Simulation summary

hybrid DFT (HSE06) gives a pair made of an aluminum substitutional on lanthanum and a zirconium substitutional on lanthanum in hexagonal lanthanum sesquioxide (charge 0, spin 1/2, about Cs symmetry, nucleus: La with 7 O at 2.40 to 2.65 Å, 4.01 Å from the atom with the most spin, mean of 2 alike) (remark: hardly checked against measurements for such a metal; this charge is never the stable one; the isotropic part lacks core polarization) an isotropic ¹³⁹La hyperfine coupling a of 18.6 MHz and an axial ¹³⁹La hyperfine coupling b (A∥ = a + 2b) of 0.78 MHz.